First-principles data

At the PBEsol ΔSCF on r2SCAN geometries level, a nearest-neighbor Al_Si–Na_i pair in α-quartz SiO2 (charge 0, atom: Na with 6 O at 2.16 to 2.65 Å, part of the defect) (remark: such values missed their lab check, which had only other elements) shows a core-level Na 1s binding-energy shift (relative to interstitial Na at charge +1) of -1.19 eV.